Simulation summary

Compound; Space group; System; Method; Remark; Total-energy difference E − E_R3m [meV atom⁻¹]
3C-silicon carbide; -; -; PBEsol; -; 0.21
B1 indium monoselenide; -; -; LDA (VWN); doubtful: it includes the strain energy of another functional's geometry; 31.82
tetragonal CdZnS2; P-4m2, No. 115; -; rSCAN; doubtful: it includes the strain energy of another functional's geometry; -14.61
wurtzite zinc sulphide; -; wurtzite starting geometry; PW91+U; doubtful: it includes the strain energy of another functional's geometry; 1.33
LiNbO3; P4mm; -; PBE; -; -17.51
SiSn; P63/mmc; -; GFN1-xTB (tight binding); doubtful: it relaxed to a cell whose proportions differ from the given one's by over 8%; -268.9
InTe; C2/m; -; PW91; doubtful: it includes the strain energy of another functional's geometry; 52.20
rhombohedral perovskite potassium niobium oxide; -; relaxed from R3c; PBEsol; -; 0.03
GeSe; P63mc; -; rev-vdW-DF2; -; 164.3
trigonal CdZnSe2; P3m1, No. 156; -; PBE; -; 3.26
trigonal ReTe2 (rhenium ditelluride); P-3m1, No. 164; -; MACE-MPA-0 (machine-learned potential); doubtful: it includes the strain energy of another functional's geometry; 56.39
cubic BiP (bismuth phosphide); F-43m, No. 216; -; MACE-MPA-0 (machine-learned potential); -; 200.3